Calculated properties

r²SCAN predicts that CaNiZnP2 (I-4m2) has a mean density of states in a window of roughly ±0.4 eV centred on EF of 0.400 states/eV per atom. LDA predicts that WMo2Si6 (C222) (remark: without LO-TO splitting) has a maximum zone-center phonon frequency (no LO-TO splitting) of 423 cm^-1. PBEsol gives ordered In0.75Ga0.25N (Pm-3m, no. 221) a mass per unit volume of 8.185 g/cm3, an average nearest-neighbor distance of 2.285 angstrom, an a-axis length of 4.569 angstrom, an average distance from Ga to its 6 nearest neighbors of 2.285 angstrom and an average distance from In to its 6 nearest neighbors of 2.285 angstrom. PBE0@PBE gives the (100) surface of Zn3S2Se (Imm2) (5.8 Å film) a conduction band minimum below the vacuum level of 2.98 eV.